Compound  Symmetry  Functional  Result
C5H4N2O5Pb  P21/c  r2SCAN+rVV10  number of 2p electrons per oxygen atom in filled states 4.8; DOS-weighted average of E − E$_{VBM}$ over occupied O 2p states -3.55 eV; number of 2p electrons per nitrogen atom in filled states 3.8; DOS-weighted average of E − E$_{VBM}$ over occupied N 2p states -5.17 eV; number of 1s electrons per hydrogen atom in filled states 0.5; DOS-weighted average of E − E$_{VBM}$ over occupied H 1s states -7.16 eV
CuRhF$_6$  R-3, rhombohedral  DFT-HSE06  calculated smallest valence-to-conduction band separation at the same k-point 1.09 eV
C$_{13}$H$_{15}$CuN$_3$O$_5$  Pc, monoclinic  DFT-HSE06  calculated smallest valence-to-conduction band separation at the same k-point 3.99 eV
KBa2AsO  P4/mmm  r2SCAN+rVV10  effective mass of holes in the a–b plane 0.56 m_e; hole effective mass along [001] 0.24 m_e
Cs$_4$(HSeO$_4$)$_2$(H$_3$AsO$_4$)(SeO$_4$)  P2$_1$, monoclinic  DFT-r2SCAN  elastic tensor component C$_{44}$ 9.3 GPa; elastic tensor component C$_{55}$ 8.2 GPa; elastic tensor component C$_{66}$ 7.5 GPa; elastic tensor component C$_{15}$ 2.6 GPa; elastic tensor component C$_{25}$ -3.1 GPa; elastic tensor component C$_{35}$ 1.9 GPa
CeZn11  I41/amd  DFT-r2SCAN  fractional change in magnetic moment per fractional change in volume 0.48; bulk modulus B 91.6 GPa
Ba$_2$CaSbO$_6$  R-3, rhombohedral  DFT-r2SCAN  number of 5p electrons per barium atom in filled states 5.9; Ba 5p-band center vs. E$_F$ (occupied states) -10.63 eV; number of 5s electrons per antimony atom in filled states 0.6; Sb 5s-band center vs. E$_F$ (occupied states) -6.92 eV; number of 5p electrons per antimony atom in filled states 1.0; Sb 5p-band center vs. E$_F$ (occupied states) -3.76 eV
ordered K$_{0.5}$Na$_{1.5}$Al$_2$Se$_3$  C2/m, monoclinic  r2SCAN+rVV10  ⟨q$_{Bader}$⟩(K) 0.82 e; ⟨q$_{Bader}$⟩(Na) 0.86 e; ⟨q$_{Bader}$⟩(Se) -1.57 e
GaAlS$_3$  Cmc2$_1$, orthorhombic  r2SCAN+rVV10 shifted to the HSE06 gap  direct absorption edge (α = 1 μm⁻¹) 3.99 eV; calculated absorption onset relative to the band gap 0.49 eV; direct absorption edge (α = 10 μm⁻¹) 4.67 eV; direct absorption coefficient at 589 nm 0.00 per μm; photovoltaic efficiency limit of a 0.5 μm film from direct optical transitions 0.1 %
Ruddlesden-Popper Ca$_2$LaMn$_2$O$_7$  I4/mmm, tetragonal  DFT-HSE06  calculated energy gap for one spin direction 4.07 eV
BaP$_{10}$  Cmc2$_1$, orthorhombic  DFT-HSE06  calculated smallest valence-to-conduction band separation at the same k-point 2.04 eV; calculated E$_{gap}$ with SO coupling 1.93 eV
CsScGeS4  P21/m  r2SCAN+rVV10  calculated smallest valence-to-conduction band separation at the same k-point 1.99 eV